trigonal AsS2 [P-3m1, no. 164] | SCAN+rVV10 | formation energy -0.07 eV/atom
monoclinic AuBiSn [C2, no. 5] | TM | average volume per atom 26.2 Å³ per atom
orthorhombic carbon diselenide [Pbcn, no. 60] | r2SCAN+D3(BJ) | calculated bandgap energy 2.27 eV
monoclinic In2NbRu8Sc5 [P2/m, no. 10] | DFT-HSE06 | calculated bandgap energy 0.00 eV
tetragonal Hf2La2O5Se2 [I4/mmm, no. 139], +1.5% biaxial strain parallel to (001) | HSE03 | calculated minimum direct band gap 2.749 eV
orthorhombic AsGaInP [Pmm2, no. 25] | RPA@r2SCAN | formation energy -0.37 eV/atom
trigonal Al5As3InSb3 [P3m1, no. 156] | SOGGA11-X | calculated minimum direct band gap 2.647 eV
tetragonal CuPdSn4 [P4/mmm, no. 123], +1.5% [001] uniaxial strain | DFT-HSE06 | calculated bandgap energy 0.00 eV
monoclinic CaCoO8S2 [C2/m, no. 12], -1% [100] uniaxial strain | PBEsol+DMFT | largest long-lived d-shell local moment in the paramagnetic state 2.885 μB | maximum short-time (τ = 0) d-shell moment 2.905 μB
monoclinic Mg2Se3TeZn2 [C2, no. 5] | vdW-DF-C09 | hole effective mass m_h* harmonically averaged over directions 0.351 mₑ
monoclinic CFeMoSi2Y2 [Cm, no. 8] | DFT (LDA) (remark: doubtful: it includes the strain energy of another functional's geometry) | formation energy -0.68 eV/atom
trigonal CuNi8PtSn2 [P3m1, no. 156] | DFT-HSE06 | calculated bandgap energy 0.00 eV